Simulation summary

substrate-free HfO₂ film with a thickness of 8 cation layers, cut parallel to the (101) plane of the polar Pca21 crystal, polar along c, each face carrying 1 NH₃ per 36 Å² surface cell by PBEsol on r2SCAN+rVV10 geometries (remark: not checked against measurements) → energy of the crystal that it was cut from relative to the bulk monoclinic (P21/c) phase 60.0 meV per cation
a free-standing (001) film of 4 cation layers cut from monoclinic (P21/c) Hf0.5Zr0.5O2, Hf and Zr in alternate planes, in-plane lattice relaxed, with areas as cut, bare by HSE06 on r2SCAN+rVV10 geometries (remark: not checked against measurements) → energy of the crystal that it was cut from relative to the bulk monoclinic (P21/c) phase 0.1 meV per cation
substrate-free ZrO₂ film with a thickness of 8 cation layers, cut parallel to the (101) plane of the polar Pca21 crystal, polar along c, each face carrying 2 H₂O per 37 Å² surface cell by PBEsol on r2SCAN+rVV10 geometries (remark: not checked against measurements) → energy of the crystal that it was cut from relative to the bulk monoclinic (P21/c) phase 52.3 meV per cation